{"compound": "free-standing (-111) slab of monoclinic (P21/c) ZrO2 with 8 cation layers", "system": "with 4 × (O replaced by 2 F) on each face per 44 Å² cell", "method": "r2SCAN+rVV10", "remark": "not checked against measurements", "γ_surf (mean of both faces, relative to the crystal and free HF and H2O at 0 K) [J/m^2]": -1.17, "energy measured from bulk monoclinic (P21/c) and reservoirs of free HF and H2O at 0 K [meV per cation]": -202.9, "energy of the exchange reaction between the bare film and HF, evolving H2O, per O replaced by 2 F (negative if exothermic) [eV]": -1.755, "magnitude of the vacuum-level offset between the two faces [eV]": 0.00, "change in ionization potential relative to the bare film (from the bulk VBM, averaged over both surfaces) [eV]": 2.36}
{"compound": "t-Hf0.5Zr0.5O2 (101) slab in vacuum (P42/nmc, 5 cation layers)", "system": "indexed on a 3.6 × 3.6 × 5.2 Å cell, Hf and Zr in alternate planes, with 1 × (O replaced by 2 F) on each face per 45 Å² cell", "method": "one-shot HSE06 on r2SCAN+rVV10 orbitals and geometries", "remark": "not checked against measurements", "γ_surf (mean of both faces, relative to the crystal and free HF and H2O at 0 K) [J/m^2]": 0.30, "energy measured from bulk monoclinic (P21/c) and reservoirs of free HF and H2O at 0 K [meV per cation]": 210.8, "energy of the parent bulk crystal relative to the bulk monoclinic (P21/c) phase [meV per cation]": 125.9, "energy of the exchange reaction between the bare film and HF, evolving H2O, per O replaced by 2 F (negative if exothermic) [eV]": -2.471, "change in ionization potential relative to the bare film (from the bulk VBM, averaged over both surfaces) [eV]": 0.78}
{"compound": "free-standing (210) slab of antipolar orthorhombic (Pbca) HfO2 with 5 cation layers", "system": "indexed on a 10.0 × 5.2 × 5.0 Å cell, bare", "method": "one-shot HSE06 on r2SCAN+rVV10 orbitals and geometries", "remark": "not checked against measurements", "γ_surf (mean of both faces) [J/m^2]": 1.76, "ΔE vs. bulk monoclinic (P21/c) [meV per cation]": 858.3, "energy of the parent bulk crystal relative to the bulk monoclinic (P21/c) phase [meV per cation]": 56.9}